Calculated properties

1. Ca2AsSb2 (Immm): DFT (r2SCAN) (remark: without LO-TO splitting) highest Γ-point phonon frequency 216 1/cm